DFT results

ordered MgSe0.5S0.5 (P-4m2), -1% axial strain in the [100] direction
functional: PBEsol
mean electron mass: 0.23 electron masses

Pd4In3 (R-3), +0.75% uniaxial strain along [1-100]
functional: HSE06
calculated band gap: 0.00 eV

NbCoCu4 (F-43m), -3% biaxial strain in the (001) plane
functional: LDA
remark: doubtful: the average over energy may be far from the value at the Fermi level itself, and can even change the other way
density of states within about 0.2 eV of the Fermi level: 0.401 states/eV per atom

ordered Mg2SeI1.5Br0.5 (Cm)
functional: r2SCAN+D3(BJ)
hole mass (harmonic mean over directions): 0.605 m_e
shear modulus (Hill average): 14.82 GPa
Young's modulus (Hill average): 37.17 GPa
Poisson's ratio (Hill average): 0.254

intermetallic Ir2Rh3Ag (P3m1), -0.75% axial strain in the [0001] direction
functional: r2SCAN
volume: 14.5 Å³ per atom

HfNiGa (P-62m)
functional: PBEsol
density of states within about 0.2 eV of the Fermi level: 0.323 states/eV per atom

barium vanadium cobalt phosphide BaVCoP2 (I-4m2), under 3 GPa pressure
functional: WC
net moment: 0.13 μB per atom

sodium beryllium zinc phosphide NaBe2Zn2P3 (R-3m), R-3m site ordering, fraction of unlike pairs = 100%
functional: HSE06
energy of formation: -0.32 eV per atom